1. NbVCrCo (I4/mmm): r2SCAN+rVV10 (remark: doubtful: the reference from which the result counts may be unsound) excess enthalpy over a mechanical mixture of P4/mmm V$_{2}$CrCo and P4/mmm Nb$_{2}$CrCo -13.68 meV atom⁻¹
2. NbV$_{3}$Cr$_{2}$Co$_{2}$ (I4mm): r2SCAN+rVV10 (remark: doubtful: the reference from which the result counts may be unsound) excess enthalpy over a mechanical mixture of P4/mmm V$_{2}$CrCo and P4/mmm Nb$_{2}$CrCo 3.210 meV atom⁻¹